{"formula": "clean Ag(111) surface after uptake of 4.6 F atoms/nm²", "case": "0.86 nm² surface cell", "xc": "r2SCAN+rVV10", "remark": "from a provisional projection", "average back-bond ICOHP to Ag before surface modification (bonds that stay intact, surface Ag that receives 1 added F) [eV]": -0.62, "mean ICOHP of the intact Ag–Ag back bonds after modification, for surface Ag bonded to 1 added F [eV]": -0.59}